Computed values

* CdGaPS (R3m, No. 160), P vacancy (V(P)): HSE06 (remark: further charges may be stable) transition level ε(2-/-) measured from the VBM 1.99 eV, transition level ε(2-/-) measured down from the CBM 0.14 eV
* SnSiO3 (R-3, No. 148): HSE06 calculated electronic band gap of a single layer 4.68 eV
* Bi2Te3 (C2/m, No. 12), native Te interstitial (Te(i)), under the most favorable growth conditions for the defect: r2SCAN+rVV10 with HSE06 band edges (remark: further charges may be stable) formation energy ΔEf with the Fermi level at the center of the bandgap 1.17 eV
* AlTiNbO6 (P4_2nm, No. 102), (110)-oriented surface, outermost layer 3 O, subsurface Al2Ti2Nb2O6, from the bulk band edges: r2SCAN ionization potential 7.58 eV
* zinc blende AlAs (F-43m, No. 216), complex formed by the H interstitial and a Si atom occupying an Al lattice site (H(i)–Si(Al)): r2SCAN transition level ε(0/2+) measured from the VBM 0.30 eV
* Sr2BiV3O11 (P-1), (10-1) surface, ending in O over O, O, SrO, SrVO, BiVO2 and V: r2SCAN ESS − EV (filled surface states) 0.14 eV, isotropic surface stress f (tensile positive) 0.4 N/m
* marcasite-type FeSe2 (Pnnm, No. 58), P atom occupying a Se lattice site (P(Se)), under the most favorable growth conditions for the defect: r2SCAN with HSE06 band edges (remark: further charges may be stable) formation energy E_f of the defect with charge 0 for a Fermi level at the top of the valence band 0.60 eV, formation energy E_f of the defect with charge -1 for a Fermi level at the top of the valence band 1.33 eV
* PaOBrCl (R3m, No. 160): r2SCAN+rVV10 E_exfol 14.7 meV Å⁻², per-atom exfoliation energy 46 meV/atom, ΔV_vac across the monolayer 0.16 eV, single-layer total magnetization 1 μB per formula unit
* corundum-type In2O3 (R-3c), N on O's site: r2SCAN with HSE06 band edges FWHM at 300 K of the luminescence from hole capture by a centre of charge -1 0.52 eV
* BaIn2Se4 (Fddd), La on Ba's site, site 8a at 0.12 0.12 0.12: r2SCAN+rVV10 with HSE06 band edges (remark: further charges may be stable) number of unpaired electrons in the +1 charge state 0.00, number of unpaired electrons in the 0 charge state 1
* Sr3La2N4 (C2/m, No. 12), (31-2)-oriented surface, outermost layer La, subsurface Sr3N4: r2SCAN surface formation energy 0.55 J/m²
* YOF (Pnma, No. 62), Hf atom occupying an Y lattice site (Hf(Y)), under the most favorable growth conditions for the defect: r2SCAN with HSE06 band edges (remark: further charges may be stable) formation energy E_f of the defect with charge +1 for a Fermi level at the top of the valence band -3.97 eV
* BaSn(AsO4)2 (C2/m, No. 12), (100)-oriented surface, outermost layer O, subsurface O, from the bulk band edges: r2SCAN ionization potential 9.04 eV
* monoclinic HfO2, complex formed by the F interstitial and a Si atom occupying a Hf lattice site (F(i)–Si(Hf)): r2SCAN (remark: the host may rearrange around Si_Hf–F_i(0); Si_Hf–F_i can rearrange into a lower defect; the host may rearrange around F_i(0); F_i can rearrange into a lower defect) pairing energy ((Si(Hf)–F(i))^{0} from Si(Hf)^{0} + F(i)^{0}, > 0 is attractive) 0.91 eV
* FeSb2O6 (P4_2/mnm, No. 136), (001)-oriented surface, outermost layer half a plane of FeO2, subsurface SbO2: r2SCAN work function Φ 5.48 eV
* BiInO3 (Pna2_1, No. 33), native In interstitial (In(i)): r2SCAN with HSE06 band edges (remark: further charges may be stable) transition level ε(+/3+) measured from the VBM 2.60 eV, transition level ε(+/3+) measured down from the CBM 1.58 eV
* Pr2Pd2In (P4/mbm, No. 127), (100)-oriented surface, outermost layer half a plane of In, subsurface Pd: r2SCAN surface formation energy 1.15 J/m²
* Ti6PdAl3 (P2_1/m, No. 11), Al–Pd exchange defect, charge: 0: r2SCAN site-exchange energy for two neighboring atoms -0.11 eV
* Dy3InS6 (Pnnm, No. 58), (010)-oriented surface, outermost layer Dy, subsurface S and S, from the bulk band edges: r2SCAN (remark: 4f levels left out) E_vac − E_CBM 3.80 eV
* ZnBe3Te4 (P-43m, No. 215), native Te interstitial (Te(i)): HSE06 transition level ε(0/2+) measured from the VBM 0.35 eV, transition level ε(0/2+) measured down from the CBM 2.36 eV, transition level ε(2-/0) measured from the VBM 2.32 eV, transition level ε(2-/0) measured down from the CBM 0.40 eV
* wurtzite ZnO, complex formed by the H interstitial and the O vacancy (H(i)–V(O)): HSE06 pairing energy (p-type limit, EF = Ev, > 0 is attractive) -0.66 eV
* Mg0.877Zn0.123O (Fm-3m), random alloy: r2SCAN volume per atom 9.3 Å³ per atom
* TlMnBr4 (P-1, No. 2): HSE06 calculated electronic band gap of a single layer 1.04 eV
* Ca5MgTe6 (C2/m, No. 12), Al atom occupying a Mg lattice site (Al(Mg)), under the most favorable growth conditions for the defect: r2SCAN+rVV10 with HSE06 band edges formation energy E_f of the defect with charge +1 for a Fermi level at the top of the valence band -0.21 eV, formation energy E_f of the defect with charge 0 for a Fermi level at the top of the valence band 1.08 eV, formation energy E_f of the defect with charge -1 for a Fermi level at the top of the valence band 2.75 eV